Simulation summary

Compound, Space group, Case, Functional, Remark, Largest lasting magnetic moment of any d shell in the paramagnetic regime [μB], Highest instantaneous on-site magnetic moment of the d electrons [μB]
(001)-oriented Cr₂NiS₄ surface, "C2/m, no. 12", d_slab = 15.4 Å, PBEsol+DMFT, -, 2.769, 3.084
Ca2CoPt3Si4, P-4m2, "neutral Si vacancy (site 2 of 3), 30-atom cell", PBEsol+DMFT, -, 0.464, 1.430
CoGaMo, "F-43m, no. 216", "tungsten at the molybdenum position (W_Mo), 1/8 substitution", PBEsol+DMFT, -, 0.057, 1.783
Au₃FePt₂, "Cm, no. 8", -, PBEsol+DMFT, -, 2.808, 2.917
AlB2-type CrB2, P6/mmm, "P substituting for B, 12.5% P", PBEsol+DMFT, -, 1.670, 2.471
N₄NbZr₄, "I4/m, no. 87", "neutral zirconium antisite on the niobium site (Zr_Nb), calculated in a cell of 36 atoms", PBEsol+DMFT, -, 0.162, 1.666
FeGeMn₂N, "I4/mcm, no. 140", -, PBEsol+DMFT, doubtful: the result may owe much to the strain of another method's geometry, 1.045, 2.219
(110)-oriented CoGaMnPt surface, "F-43m, no. 216", d_slab = 6.3 Å, PBEsol+DMFT, -, 3.919, 4.016